DFT results

monoclinic ZrO₂ in P2₁/c, substitutional Sr on the Zr site next to an O monovacancy, charge state +1, total spin 1/2, O site with CN = 3 (avg. O–Zr 2.09 Å), point group ≈ C1 / PBEsol on HSE06 geometries (remark: this charge is never the stable one) / total spin population on the O atoms: 1.02 electrons / total spin population on the Sr atoms: 0.01 electrons / total spin population on the Zr atoms: -0.03 electrons
rutile TiO₂ in P4₂/mnm, substitutional Pt on the Ti site, charge -1, spin 1/2, about D2h symmetry / PBEsol on HSE06 geometries / total spin population on the O atoms: 0.14 electrons / total spin population on the Pt atoms: 0.31 electrons / total spin population on the Ti atoms: 0.55 electrons